Simulation summary

We ran PBEsol ΔSCF on r2SCAN+rVV10 geometries on a Cl atom (bonded to Nb; Cl-Nb 2.26 Å) of intact adsorbed NbCl5 on a-SiO2 (4.1 OH/nm²) (coverage 0.69 per nm²) (remark: not checked against measurements; one small patch, and a learned potential made the glass; the surface is metastable, as it has a lower form) and found that its Cl 2p3/2 core-level shift relative to Cl bonded to Nb in gas-phase NbCl5 (heavy-atom neighbor at 2.27 Å) is -1.08 eV. We ran r2SCAN ΔSCF on r2SCAN+rVV10 geometries on a Cl atom (bonded to Hf, and to 2 Ru of the surface) of intact adsorbed HfCl4 on Ru(0001), with a quarter layer of O in hcp hollows (2×2) (coverage 0.99 per nm²) (remark: not checked against measurements) and found that its Cl 2p3/2 core-electron binding energy shift (ΔCEBE) relative to Cl bound to Hf in an isolated HfCl4 molecule once the adsorbate-free substrate's work function is added is -2.12 eV, its Cl 2p3/2 XPS shift due to initial-state effects, relative to Hf-bound Cl in HfCl4 vapor, after adding the work function of the surface without adsorbate is 0.62 eV and its electronic relaxation part of the work-function-corrected chlorine 2p3/2 XPS shift vs. Cl attached to Hf in HfCl4 vapour (Φ of the adsorbate-free surface added) is -2.74 eV.